First-principles data

When the formation of CH<sub>3</sub>O* and H* from CH<sub>3</sub>OH* on the Ru(0001) slab with EtCp preadsorbed at a surface density of 1.3 nm⁻² (lateral cell area: 1.59 nm²) is calculated with optB88-vdW//rev-vdW-DF2 (remark: the same calculation in rev-vdW-DF2 missed its lab check on clean surfaces' barriers; any barrier to entering the layer is left out), the apparent activation energy relative to the gas-phase reactant is -0.11 eV. When the reaction AlH3(N(CH3)3)* → AlH2(N(CH3)3)* + H* on Mo(110) precovered with 5.3 Br per nm² (1.12 nm² cell) is calculated with RPBE//rev-vdW-DF2 (remark: the layer rearranges into a higher form than its reference, and a lower one may exist), the apparent activation energy relative to the gas-phase reactant is -1.31 eV and the difference in gas-referenced transition-state energy between the covered and clean surfaces (covered − clean) is 1.20 eV.